ordered Mg0.25Cd0.75Te in I-42m, tetragonal, (001)-oriented surface, terminated by a half-occupied layer of Cd, with 2 Te beneath / r2SCAN+rVV10 / tensile surface stress averaged over directions: 0.1 N/m
BaPd2SbP in I4/mmm, (118) surface, ending in Ba over Pd / r²SCAN / outer atoms move out from slab middle (Ba): -0.04 Å
CdZnS2 in Pna21, S on Cd's site, in the growth that favours it most / r2SCAN with HSE06 band edges / formation energy with Fermi level in mid gap: 2.13 eV
GeAs2Te4 in R-3m, rhombohedral / r2SCAN+rVV10 / layer electron affinity: 4.27 eV / layer thickness between outermost nuclei: 10.35 Å / layer strain when freed: -0.6 % / layer spacing in the crystal: 13.26 Å / shortest contact between layers: 3.78 Å
SrIr2GaSi in P4/nmm, tetragonal, (001)-oriented surface, terminated by a half-occupied layer of Sr, with Si beneath / r²SCAN / work function: 1.7 eV
CuGePS in R3m, rhombohedral, C-on-P substitution (CP), at the allowed chemical potentials that minimize its formation energy / r2SCAN with HSE06 band edges / formation energy with Fermi level at valence band top (charge 0): 2.23 eV / formation energy with Fermi level at valence band top (charge -1): 2.27 eV
GdGa0.25Sc0.75O3 in Pnma, orthorhombic, disordered solid solution / r²SCAN / mean sizes of spin moments in atomic spheres (Gd): 6.85 μB
La4V5Si4O22 in C2/m, monoclinic, (100)-oriented surface, LaO2-terminated, with O beneath / r²SCAN / work function: 3.5 eV
Sr-åkermanite (strontium magnesium disilicate) in P-42_1m, tetragonal / r²SCAN / energy above hull: 0.0 meV/atom / cohesive energy: 6.12 eV/atom / density: 3.68 g/cm³
tetragonal perovskite TiSnO3, (210)-oriented surface, terminated by a half-occupied layer of SnO, with TiO2 beneath / r²SCAN / outer atoms move out from slab middle (Sn): -0.15 Å / outer atoms move out from slab middle (O): 0.14 Å
Pt3Cd in Cmmm, (110) surface, ending in 2 Pt over PtCd / r²SCAN / work function: 5.5 eV
baddeleyite-type hafnium oxide, Lu-on-Hf substitution complexed with F in an interstitial position (Lu_Hf–F_i) / HSE06 (remark: Lu_Hf–F_i(+1) can rearrange into a lower defect; the host may rearrange around Lu_Hf–F_i(+1); a lower state of Lu_Hf–F_i(+1) may be missing; Lu_Hf–F_i can rearrange into a lower defect; F_i(+1) can rearrange into a lower defect; F_i can rearrange into a lower defect) / binding energy (positive if they attract) (Fermi level at the host's own trapped hole's level): 0.73 eV
Lu2MoO6 in I-42m, tetragonal, (102)-oriented surface, terminated by O (out of LuO2), with LuO (out of LuO2) and MoO2 beneath, from the bulk band edges / HSE06 / ionization energy: 7.9 eV
MgZnSeS in R3m, Li on Mg's site / r2SCAN with HSE06 band edges (remark: further charges may be stable) / emission width at 300 K (electron capture at charge 0): 0.45 eV
Sr2MnWO6 in P2_1/c, monoclinic, (001)-oriented surface, terminated by a half-occupied layer of Sr, with O beneath, from the bulk band edges / HSE06 / ionization energy: 3.6 eV
LaTaON2 (lanthanum tantalum oxynitride) in Fmmm, orthorhombic, (001)-oriented surface, LaN-terminated, with TaON beneath, from the bulk band edges / r²SCAN / electron affinity: 1.8 eV
CsHoCdTe3 in Cmcm, Cd on Cs's site / r2SCAN+rVV10 with HSE06 band edges (remark: 4f levels left out) / transition level above valence band (0/-1): 0.90 eV / transition level below conduction band (0/-1): 1.29 eV
celestine (strontium sulfate), Li in an interstitial position (Li_i), at the allowed chemical potentials that minimize its formation energy / r2SCAN with HSE06 band edges (remark: further charges may be stable) / formation energy with Fermi level in mid gap: 0.77 eV
C12H8Cl2FeN4 in P2_1/c, monoclinic, (001)-oriented surface, terminated by a half-occupied layer of H, with a half-occupied layer of H, C, CH, C, Cl, N, H, N, C, C, FeC2, C, C, N, H, N, Cl, C, CH, C, 2 H, 2 H and C beneath, from the bulk band edges / r2SCAN+rVV10 / electron affinity: 3.1 eV
CaGa2Se4 (calcium selenogallate) in I422, tetragonal, H in an interstitial position (H_i), at the allowed chemical potentials that minimize its formation energy / r2SCAN+rVV10 with HSE06 band edges / formation energy with Fermi level at valence band top (charge +1): 0.39 eV / formation energy with Fermi level at valence band top (charge -1): 3.79 eV / formation energy with Fermi level at valence band top (charge -2): 7.12 eV
YAgTe2 in P-42_1m, tetragonal, (001)-oriented surface, terminated by 2 Te, with Y beneath, from the bulk band edges / HSE06 / electron affinity: 3.7 eV
HfGe2O6 in C2/c, monoclinic, (110)-oriented surface, O-terminated, with O and Hf beneath, from the bulk band edges / r²SCAN / electron affinity: 2.9 eV
BaHf2O5 in C2/m, monoclinic, Hf vacancy (VHf), Wyckoff position 4i (0.29, 0, 0.13) / r2SCAN with HSE06 band edges / unpaired electrons (charge -1): 1 / unpaired electrons (charge -2): 0.00 / unpaired electrons (charge -4): 0.00
Nb2Se3 in P2_1/m, monoclinic / r2SCAN+rVV10 / layer net moment: 0.38 μB per formula unit / layer thickness between outermost nuclei: 3.60 Å / layer spacing in the crystal: 6.50 Å / shortest contact between layers: 3.61 Å
lapieite (CuNiSbS3), Sb vacancy (VSb) / r2SCAN with HSE06 band edges / emission width at 300 K (electron capture at charge +1): 0.22 eV
Ti2Ir in I4/mmm, tetragonal, (101)-oriented surface, Ti-terminated, with Ir beneath / r²SCAN / surface energy: 2.6 J/m2
spinel CdSc2Se4, (110)-oriented surface, terminated by a half-occupied layer of Sc, with Se beneath / r2SCAN+rVV10 / outer atoms move out from slab middle (Sc): -0.26 Å
2H-zinc sulfide, Cl-on-S substitution (ClS), at the allowed chemical potentials that minimize its formation energy / r2SCAN with HSE06 band edges / formation energy with Fermi level in mid gap: 0.33 eV
Sr2Cu2O5 in Pbam, orthorhombic, dilute Zn impurity / r²SCAN (remark: it replaces Cu; with a chemical potential of -0.94 eV for the replaced atom) / heat of solution from its element: -1.98 eV
Cd2GeP4 in Pnma, orthorhombic, (101)-oriented surface, terminated by 2 Cd, with P beneath, from the bulk band edges / r²SCAN / ionization energy: 4.8 eV
low-temperature Mn4Al11, (100)-oriented surface, terminated by a half-occupied layer of Al, with Al and 2 Al beneath / r²SCAN / work function: 4.2 eV
full-Heusler Ru2MnSi, (100)-oriented surface, terminated by 2 Ru, with MnSi beneath / r²SCAN / work function: 4.1 eV